First-principles data

## amorphous InGaZnO4 with a low mass density of 5.24 g cm⁻³, In atom (bonded to 6 O; 3.03 Å from the defect) at interstitial H (charge -1; as a hydroxyl; nearest metals Ga at 2.4 Å, Zn at 2.5 Å, Ga at 2.6 Å, Zn at 2.6 Å and Zn at 3.0 Å)
HSE06 on r2SCAN geometries results
remark: such values missed their lab check, which had only other elements; a learned potential made the glass; metals trap two of the electrons, and in HSE06 such forms are almost never as stable as charge +1; includes a lasting rearrangement of the glass; the sign means little, as η is near 1
¹¹⁵In NQCC (C_Q): -115 MHz